Calculated properties

[r²SCAN with HSE06 band edges] Sr₂NbN₃ (space group C2/c), Srᵢ center, growth conditions most conducive to defect formation (remark: further charges may be stable): formation energy at the VBM for charge state +2 = -1.56 eV, formation energy at the VBM for charge state +1 = 0.72 eV, formation energy at the VBM for charge state 0 = 3.32 eV